DFT results

We ran DFT (r2SCAN) on a Zn atom (bonded to 4 O; 3.13 Å from the defect) at an O vacancy (charge 0; the missing O was bonded to 3 In and 1 Zn; nearest metals In at 1.5 Å, In at 2.0 Å, In at 2.4 Å, Zn at 2.5 Å and Zn at 3.1 Å) in amorphous InGaZnO<sub>4</sub> (a-InGaZnO<sub>4</sub>) (remark: such values missed their lab check; a learned potential made the glass) and found that its ⁶⁷Zn NMR quadrupolar coupling parameter C_Q is -16.4 MHz and its EFG asymmetry parameter η is 0.52.